crystal; symmetry; case; theory; remark; result
Hf₅Zr₂C₇; I4/mmm; -; PET-OMat-S (machine-learned potential); -; "VRH shear modulus G 164.2 GPa; Hill-averaged Young's modulus 398.1 GPa; single-crystal elastic constant C11 444.3 GPa; single-crystal elastic constant C12 141.3 GPa; single-crystal elastic constant C13 106.5 GPa; single-crystal elastic constant C33 479.2 GPa"
pilsenite (Bi4Te3); R-3m; Sn substituting for Bi (6-fold site), 1 in 16; HSE06; -; computed energy gap between occupied and unoccupied states 0.000 eV
fcc gold; -; In_Au defect, 1 out of 27; r2SCAN+SOC; doubtful: it includes the strain energy of another functional's geometry; ΔE_sub -0.81 eV
Fe₃PtN; R3̄m; P_N defect, 1 out of 7; r2SCAN; -; ΔE_sub 2.06 eV
HfTiMoSi₆; P2; Ag_Ti defect, 1 out of 4; optPBE-vdW; -; average DOS within approximately ±0.4 eV of the Fermi level 0.323 states/eV per atom
HfWN(112̄0) slab; P3m1; d_slab = 7.8 Å; PET-OMat-S (machine-learned potential); -; specific surface energy 2.15 J/m2
Mg₂ZnS₂Se(110) slab; Cmc2₁; d_slab = 18.0 Å; r2SCAN+D3(BJ)-ATM+SOC; -; ionization potential (IP) 6.59 eV
CaAu2In; P63/mmc; (10-10) surface, 12.2 Å film; PBEsol; -; work function φ 3.57 eV
MgPt6Sn; P4/mmm; neutral Pt-on-Sn antisite, 32-atom cell, from the pure elements; PBEsol; -; formation energy 2.20 eV
Al3VO6; Cm; -; r2SCAN; -; average volume per atom 9.2 Å^3/atom
ScTiPd₂; P4/mmm; -; PBEsol; -; frequency of the lowest Γ-point optical mode (negative values denote imaginary frequencies) 90.62 cm⁻¹
TiTa₂Si₂; P4/mbm; -; v2-sregTM; -; average DOS within approximately ±0.4 eV of the Fermi level 0.347 states/eV per atom
MgLaSc2Pd4; R-3m; Ti substituting for Sc, 1 in 8; MS1; -; average DOS within approximately ±0.4 eV of the Fermi level 0.632 states/eV per atom
La₂Ni; C2/m; -; PET-OMat-S (machine-learned potential); without LO-TO splitting; highest phonon wavenumber at q = 0 (without LO–TO splitting) 146 cm⁻¹
Zr7P4; P-1; S substituting for P (site 4 of 4), 1 in 16; WC; -; average DOS within approximately ±0.4 eV of the Fermi level 0.679 states/eV per atom
ZrSnSe₄; -; V_Se (q = 0) defect (site 2 of 3) in a sheet, 36-atom simulation cell, with respect to the elemental phases; HSE06; doubtful: it includes the strain energy of another functional's geometry; formation energy 2.34 eV
YZrHCl; R3m; -; r2SCAN; -; average DOS within approximately ±0.4 eV of the Fermi level 0.850 states/eV per atom
LiHg₂AlSe₄; I4̄; Zn_Hg defect (site 1 of 2), 1 out of 10; r2SCAN; -; ΔE_sub -1.16 eV
Cs₂TlAs(010) slab; P2₁/m; d_slab = 5.0 Å; WC; -; electron affinity (EA) 1.01 eV
TaMo₄S₁₀; Cm; V_S (q = 0) defect (site 7 of 10), 30-atom supercell; rVV10; -; average DOS within approximately ±0.4 eV of the Fermi level 0.247 states/eV per atom
Ba3YSb3; C2/c; Sr substituting for Ba (4-fold site), 1 in 12; LDA; doubtful: it includes the strain energy of another functional's geometry; ΔE_sub 0.06 eV
ScIrGa; Pnma; (001) surface, 3.7 Å film; PBEsol; -; average DOS within approximately ±0.2 eV of the Fermi level 0.469 states/eV per atom
Ni₄Cu₅(110) slab; I4/mmm; d_slab = 10.5 Å; r2SCAN; -; "nearest-neighbor distance averaged over all atoms 2.449 Å; film thickness (nucleus to nucleus) 8.872 Å; shortest interatomic contact 2.392 Å"
barium dicarbide; C2/c; -; HSEsol; -; computed energy band gap 3.16 eV